| Compound | Symmetry | System | Method | Remark | Result |
|---|---|---|---|---|---|
| solid Zn2(C14H25N2Si)2(Me)2 (C14H25N2Si has SMILES CC(C)C(C)(C)[Si](C)(C)[N-]Cc1ccccn1) | - | molecular crystal, space group P21/c, 2 formula units per primitive cell | rev-vdW-DF2 | - | average Zn–N bond length 2.114 Å; average Zn–C bond length 1.993 Å; smallest intermolecular C–H separation 2.75 Å; closest intermolecular H···H contact 2.26 Å; closest intermolecular C···C contact 3.45 Å |
| clean RuAl(110) surface | - | surface Ru atom (bonded to 6 Al and 4 Ru, and to I of the adsorbate; 0.1 Å above the adsorbate-free surface's top heavy atom; one of 2 alike) beside intact adsorbed HI, 1.00 nm⁻² coverage | PBEsol ΔSCF on r2SCAN+rVV10 geometries | its lab check passed, but had no case like this; its calibration, in a metal, may not carry over; at best metastable, as a reacted form is lower | Ru 3d5/2 binding energy (referenced to the Fermi level, calibrated to one measured line) 278.66 eV |
| first-layer C_Si antisite with one dangling bond and three C nearest neighbors close to the SiO$_{2}$ interface on the polar surfaces of 4H-SiC (model 4) | - | 0.9 Å into the 4H-SiC from interface 1, the Si face, (0001), of 4H-SiC against SiO2, total charge 0, reaction: C• + HCl → C-Cl + H | r²SCAN | one path at one site in one model; not checked against measurements | formation energy of the initial state from the neutral dangling bond and gas-phase HCl 0.74 eV; transition-state energy relative to the isolated neutral dangling bond and gas-phase HCl 2.11 eV; energy of the final state with respect to the neutral dangling bond plus free HCl 2.04 eV; reaction energy from isolated reactants to isolated products 2.04 eV |
| zinc-blende AlAs | F$\bar{4}$3m | Al-site Zn, 1E20 defects/cc, defect charge -1, free-carrier scattering off | PBEsol (partly with r2SCAN force constants) + T-matrix and Boltzmann transport | the same calculation in r2SCAN missed its lab check on dopants that give free carriers | average phonon-defect scattering rate at 0.5 THz due to the mass difference only 0.0054 ns⁻¹; average phonon-defect scattering rate at 1 THz due to the mass difference only 0.11 ns⁻¹; average phonon-defect scattering rate at 1.5 THz due to the mass difference only 0.91 ns⁻¹; average phonon-defect scattering rate at 2 THz due to the mass difference only 8.0 ns⁻¹; average phonon-defect scattering rate at 3 THz due to the mass difference only 13 ns⁻¹; average phonon-defect scattering rate at 4 THz due to the mass difference only 10 ns⁻¹ |
| Si(110):H | - | reaction SiHCl3(g) + H* → SiHCl2* + HCl(g) (exchange with a surface group; the two bonds swap partners) at a surface Si atom, A = 1.25 nm² per surface cell | ωB97M-V//r2SCAN+rVV10 | not checked against measurements | activation barrier relative to the adsorbed state 2.81 eV; relative energy of the transition state (zero = separated reactants) 2.48 eV; reverse barrier from the adsorbed products 1.92 eV; overall activation energy, largest rise from any state to a later one, with desorption included 2.81 eV |
| initially clean Au(100) after adsorption of 8.9 Br atoms per nm² | - | surface area of 1.34 nm² per cell | r2SCAN+rVV10 | a rebuilt layer, which a real surface needn't reach | mean QTAIM (Bader) atomic charge in the starting surface, surface Au subsequently bonded to 1 added Br -0.03 e; mean net atomic charge (Bader) after modification, surface Au with 1 added Br neighbors 0.10 e; starting mean length of the surviving Au–Au back bonds at surface Au to which 1 added Br will be bonded 2.892 Å; mean bond distance from surface Au carrying 1 added Br to its back-bonded Au neighbors, intact bonds, after modification 2.890 Å |
| self-trapped holes (a peroxide at charge +2) in amorphous In-Ga-Zn oxide (In:Ga:Zn = 5:1:3) | - | on atoms within a few Å of an O site at the top of the valence band, originally bonded to Zn at 1.89 Å, In at 2.07 Å, In at 2.24 Å, In at 2.24 Å, Fermi level at the conduction band minimum, against the perfect film | HISS | a learned potential made the glass; not checked against measurements, and a related check on crystals missed; a single hole may be bound too weakly; one site in one model | defect formation energy, q = +1 2.07 eV |
| 3C-SiC | F-43m | interstitial N, 3C polytype, charge +2, spin 1/2, about C2v symmetry, nucleus: N with 1 C at 1.26 Å and 2 Si at 1.85 Å, part of the defect and with the most spin | DD-PBE0 on HSE06 geometries | - | isotropic ¹⁴N hfcc 17.8 MHz; axial part b of the ¹⁴N hyperfine interaction (A∥ = a$_{iso}$ + 2b) 26.8 MHz; ¹⁴N nuclear quadrupole coupling constant 1.91 MHz; net unpaired spin inside the atomic Voronoi polyhedron 0.471 electrons |